compound & symmetry & case & functional & remark & result \\
\hline
[MoO(C$_{2}$H$_{3}$O$_{2}$)(OH)$_{2}$(H$_{2}$O)$_{2}$](aq) & - & distorted octahedral, doublet, ligand bound by 1 carboxyl O; ligand, in any protonation state: acetate & ωB97M-V/SMD//B3LYP-D4 with no outer waters & - & Mo–O(carboxyl) Wiberg bond index 0.45; Wiberg bond index (WBI) of the Mo–oxo bond 1.86; lowest Mo–OH Wiberg bond index 0.73; largest Mo–hydroxide Wiberg bond order 0.83; min. Mo–O(aqua) Wiberg bond order (WBO) 0.17; maximum molybdenum–water bond order (Wiberg) 0.27 \\
the reaction Ru(acac)2(CO)2* → Ru(acac)(CO)2* + acac* on Ru(0001) precovered with 3.8 NH per nm² & - & 1.59 nm² cell, acac: acetylacetonate & r2SCAN+rVV10//rev-vdW-DF2 & the same calculation in rev-vdW-DF2 missed its lab check on clean surfaces' barriers; DFT didn't follow the whole path & intrinsic activation energy of the surface step, from the adsorbed reactant 0.78 eV \\
amorphous Ta$_{3}$N$_{5}$ network & - & reaction Ta-N + H2 → Ta-H + H-N of one molecule with one Ta-N bond, lowest obtained in a survey of bonds of the same type & PBE0-D3(BJ) on r2SCAN+rVV10 geometries & barely checked against measurements; a learned potential made the glass; probably about 0.2 eV too low, to judge by coupled cluster on molecules; the search is unsure in glasses with a metal; the attacked bond doesn't fully break & TS energy (relative to the isolated molecule and bare glass) 0.55 eV \\
ZnGaInO$_{4}$ & P2/m & $\mathrm{V_{Zn}}$–$\mathrm{Al_{Ga}}$, cation-ordered structure, total magnetic moment 1 μB for q = -1 and 0 μB for q = -2 & DD-r2SCAN & one charge is never the lowest (negative U); such values missed their lab check & photoluminescence linewidth at 0 K for recombination of a conduction-band electron with the defect in charge state -1 0.50 eV \\
rearranged form of bare monoclinic ZrO2(001), after replacing 11.2 O per nm² by S & - & reaction O(surface) + 1/2 S2(g) → S(surface) + 1/2 O2(g), cell area 1.07 nm² & r2SCAN+rVV10 & not checked against measurements; a rebuilt layer, which a real surface needn't reach & mean energy of reaction for building up this coverage from zero 1.95 eV \\
θ-Al$_{2}$O$_{3}$ & C2/m & $\mathrm{H_{i}}$–$\mathrm{F_{O}}$, charge -1, spin 1/2, on the O site with 3 Al at a mean 1.83 Å, about C1 symmetry, nucleus: O with 4 Al at 1.80 to 1.97 Å, 1.8 Å from the atom with the most spin & HSE06 & this charge is never the stable one & ¹⁷O HFC principal value A$_{ii}$ (lowest in magnitude) -83.9 MHz; intermediate-magnitude principal value of the ¹⁷O hyperfine tensor -84.8 MHz; ¹⁷O HFC principal value A$_{ii}$ (greatest in magnitude) -104 MHz; core-polarisation term of the isotropic ¹⁷O HFCC 3.34 MHz \\
gaseous In(NH2)(NHtBu)2⁻ & - & doublet, anion of: amidobis(tert-butylamido)indium & ωB97X-D3(BJ) & - & center-to-ligand d$_{min}$(In–N) 2.136 angstrom; longest centre–ligand distance r$_{max}$(In–N) 2.152 angstrom; minimum N-In-N angle 103 degrees; maximum N–In–N valence angle 110 degrees \\
Rh(Me-amd)(CO)2 adsorbed on Rh(111) precovered with 6.4 CH3 per nm² & - & 1.57 nm² cell, Me-amd: N,N'-dimethylacetamidinate & rev-vdW-DF2 & - & Bader charge on the adsorbate (net) -0.29 e; adsorption-induced work function change -0.44 eV; highest-frequency harmonic mode of the adsorbate 3053 cm-1 \\